Crystal & Case & Method & Remark & Reaction threshold energy from thermochemistry at 0 K [eV] \\
\hline
electron-impact fragmentation of La(OH)$_{2}$ gas into the positive ion La(OH)⁺ and the negative ion OH⁻ & - & ωB97M-V//ωB97X-D3(BJ) & not checked against measurements & 8.76 \\
gas-phase dissociative ionization e⁻ + SiH2(OiPr) → SiH2⁺ + OiPr + 2 e⁻ & - & CCSD(T)//ωB97X-D3(BJ) & not checked against measurements & 12.91 \\
gas-phase dissociative electron attachment e⁻ + SiPh(OMe) → SiPh⁻ + OCH3 & - & B2GP-PLYP-D3(BJ)//ωB97X-D3(BJ) & not checked against measurements & 3.55 \\
the gas-phase dissociative ionization e⁻ + GaH2(SiMe3) → GaH(SiMe3)⁺ + H + 2 e⁻ & - & r²SCAN-D4//ωB97X-D3(BJ) & not checked against measurements & 9.17 \\
electron-attachment-induced cleavage of vapor-phase NFCl$_{2}$ into neutral NFCl and the atomic chlorine anion & - & B2GP-PLYP-D3(BJ)//ωB97X-D3(BJ) & not checked against measurements & -2.12 \\
electron-impact fragmentation of Sb(OH)$_{2}$ gas into the positive ion Sb(OH)⁺ and the negative ion OH⁻ & - & CCSD(T)//ωB97X-D3(BJ) & not checked against measurements & 9.59 \\
gas-phase ion-pair formation e⁻ + GeMe2F2 → GeMe2F⁺ + F⁻ + e⁻ & - & CCSD(T)//ωB97X-D3(BJ) & not checked against measurements & 9.51 \\
the gas-phase dissociative electron attachment e⁻ + GeMe3(NSi2H6) → GeMe2(NSi2H6) + CH3⁻ & - & PBE0-D3(BJ)//ωB97X-D3(BJ) & not checked against measurements & 3.40 \\
F-atom loss on electron ionization of gaseous CF$_{2}$I$_{2}$ (products: CFI$_{2}$⁺ + F + 2 e⁻) & - & ωB97M-V//ωB97X-D3(BJ) & - & 12.43 \\
electron ionization of gaseous SiCl(OH)$_{3}$ with neutral loss of SiCl(OH)$_{2}$ to leave OH⁺ and 2 free electrons & - & r²SCAN-D4//ωB97X-D3(BJ) & not checked against measurements & 18.49 \\
electron-induced loss of a singly charged chlorine cation from gas-phase MoCl$_{2}$Br leaving neutral MoClBr and 2 free electrons & - & CCSD(T)//ωB97X-D3(BJ) & not checked against measurements & 16.81 \\
F-atom loss on electron ionization of gaseous NbF$_{5}$(PH$_{3}$) (products: NbF$_{4}$(PH$_{3}$)⁺ + F + 2 e⁻) & - & ωB97M-V//ωB97X-D3(BJ) & not checked against measurements & 12.65 \\
gas-phase dissociative electron attachment e⁻ + Hdmpd → (CH3)2CCHCCH2 + CH3⁻ & parent molecule: 2,4-dimethyl-1,3-pentadiene & CCSD(T)//ωB97X-D3(BJ) & not checked against measurements & 3.68 \\
gas-phase dissociative electron attachment e⁻ + Rh(OMe)3 → Rh(OMe)2 + OCH3⁻ & - & ωB97M-V//ωB97X-D3(BJ) & not checked against measurements & 0.56 \\
polar dissociation of an isolated BrCN molecule to CN⁻ and Br⁺ by electron impact & parent molecule: cyanogen bromide & ωB97M-V//ωB97X-D3(BJ) & not checked against measurements & 11.47 \\
I-atom loss on electron ionization of gaseous GeCl$_{2}$I (products: GeCl$_{2}$⁺ + I + 2 e⁻) & - & B2GP-PLYP-D3(BJ)//ωB97X-D3(BJ) & not checked against measurements & 10.92 \\
gas-phase ion-pair formation e⁻ + Zr(NH2)3(NMe2) → Zr(NH2)2(NMe2)⁺ + NH2⁻ + e⁻ & - & ωB97M-V//ωB97X-D3(BJ) & not checked against measurements & 9.09 \\
the gas-phase dissociative electron attachment e⁻ + Te(SiMe3)2 → Te(SiMe3) + SiMe3⁻ & - & B2GP-PLYP-D3(BJ)//ωB97X-D3(BJ) & not checked against measurements & 2.22 \\
electron-attachment-induced cleavage of vapor-phase CCl$_{2}$I into neutral CClI and the atomic chlorine anion & - & B2GP-PLYP-D3(BJ)//ωB97X-D3(BJ) & not checked against measurements & -0.48 \\
electron ionization of gaseous WCl$_{3}$(OH) with neutral loss of WCl$_{3}$ to leave OH⁺ and 2 free electrons & - & ωB97M-V//ωB97X-D3(BJ) & not checked against measurements & 17.14 \\
electron-attachment-induced cleavage of vapor-phase PH$_{2}$(SiH$_{3}$) into neutral PH(SiH$_{3}$) and the atomic hydrogen anion & - & ωB97M-V//ωB97X-D3(BJ) & not checked against measurements & 2.71 \\
gas-phase negative ion formation via e⁻ + TaOF$_{2}$ → TaF$_{2}$⁻ + O & - & r²SCAN-D4//ωB97X-D3(BJ) & not checked against measurements; a ground state's spin is unsure & 7.06 \\
gas-phase ion-pair dissociation e⁻ + GaH$_{2}$ → GaH⁺ + H⁻ + e⁻ & - & PBE0-D3(BJ)//ωB97X-D3(BJ) & not checked against measurements & 9.45 \\
gas-phase dipolar dissociation e⁻ + IrF(CO) → IrF⁻ + CO⁺ + e⁻ & - & r²SCAN-D4//ωB97X-D3(BJ) & not checked against measurements & 15.21 \\